DFT results

DFT (r2SCAN) gives hexagonal Ga$_{4}$MgYb (P$\bar{6}$m2) a single-crystal elastic constant C11 of 122 GPa, a single-crystal elastic constant C12 of 63.0 GPa, a single-crystal elastic constant C13 of 32.0 GPa, a single-crystal elastic constant C33 of 101 GPa and a single-crystal elastic constant C44 of 51.6 GPa.
DFT (r2SCAN) predicts that Ga2 Nd1 Ni1 (Cmmm) has a single-crystal elastic constant C11 of 185 GPa, a single-crystal elastic constant C12 of 54.6 GPa, a single-crystal elastic constant C13 of 53.6 GPa, a single-crystal elastic constant C22 of 200 GPa, a single-crystal elastic constant C23 of 64.1 GPa and a single-crystal elastic constant C33 of 156 GPa.
r2SCAN+rVV10 gives monoclinic Ag$_{3}$RbTe$_{2}$ (C2/m) (remark: elastically unstable) a single-crystal elastic constant C44 of 8.1 GPa, a single-crystal elastic constant C55 of 15.1 GPa, a single-crystal elastic constant C66 of 5.1 GPa, a single-crystal elastic constant C15 of -7.2 GPa, a single-crystal elastic constant C25 of 3.7 GPa and a single-crystal elastic constant C35 of 0.6 GPa.
DFT (r2SCAN) gives monoclinic Pr$_{3}$Si$_{2}$O$_{7}$Cl$_{3}$ (P2$_{1}$) a single-crystal elastic constant C46 of 2.6 GPa.
r2SCAN+U predicts that monoclinic CoYF$_{6}$ (C2) has a single-crystal elastic constant C44 of 45.8 GPa, a single-crystal elastic constant C55 of 49.0 GPa, a single-crystal elastic constant C66 of 8.3 GPa, a single-crystal elastic constant C15 of 9.7 GPa, a single-crystal elastic constant C25 of -12.5 GPa and a single-crystal elastic constant C35 of -1.7 GPa.
r2SCAN+rVV10 predicts that triclinic In$_{2}$NiTe$_{4}$ (P1) has a single-crystal elastic constant C44 of 21.3 GPa, a single-crystal elastic constant C55 of 18.0 GPa, a single-crystal elastic constant C66 of 21.1 GPa, a single-crystal elastic constant C14 of 0.0 GPa, a single-crystal elastic constant C15 of 2.7 GPa and a single-crystal elastic constant C16 of -0.9 GPa.
r2SCAN+rVV10 predicts that monoclinic YLa$_{3}$P$_{4}$ (P2/c) has a single-crystal elastic constant C44 of 64.2 GPa, a single-crystal elastic constant C55 of 64.1 GPa, a single-crystal elastic constant C66 of 51.3 GPa, a single-crystal elastic constant C15 of -18.1 GPa, a single-crystal elastic constant C25 of 17.7 GPa and a single-crystal elastic constant C35 of 0.0 GPa.
DFT (r2SCAN) gives tetragonal CuRuY$_{2}$C (P4/mmm) a single-crystal elastic constant C11 of 221 GPa, a single-crystal elastic constant C12 of 33.5 GPa, a single-crystal elastic constant C13 of 46.0 GPa, a single-crystal elastic constant C33 of 415 GPa, a single-crystal elastic constant C44 of 33.1 GPa and a single-crystal elastic constant C66 of 40.3 GPa.
DFT (r2SCAN) gives tetragonal Pd$_{3}$CoTi$_{8}$ (P4/mmm) a single-crystal elastic constant C11 of 243 GPa, a single-crystal elastic constant C12 of 86.5 GPa, a single-crystal elastic constant C13 of 126 GPa, a single-crystal elastic constant C33 of 179 GPa, a single-crystal elastic constant C44 of 87.4 GPa and a single-crystal elastic constant C66 of 69.2 GPa.
r2SCAN+rVV10 gives orthorhombic Au$_{2}$GeS$_{3}$ (Cmc2$_{1}$) a single-crystal elastic constant C44 of 36.3 GPa, a single-crystal elastic constant C55 of 12.3 GPa and a single-crystal elastic constant C66 of 6.0 GPa.
r2SCAN+U predicts that CaFe4O6 (Cmcm) has a single-crystal elastic constant C11 of 296 GPa, a single-crystal elastic constant C12 of 119 GPa, a single-crystal elastic constant C13 of 117 GPa, a single-crystal elastic constant C22 of 244 GPa, a single-crystal elastic constant C23 of 117 GPa and a single-crystal elastic constant C33 of 276 GPa.
r2SCAN+U predicts that Fe7(PO4)6 (P-1) has a single-crystal elastic constant C44 of 52.7 GPa, a single-crystal elastic constant C55 of 54.7 GPa, a single-crystal elastic constant C66 of 52.7 GPa, a single-crystal elastic constant C14 of -9.9 GPa, a single-crystal elastic constant C15 of -10.6 GPa and a single-crystal elastic constant C16 of -1.2 GPa.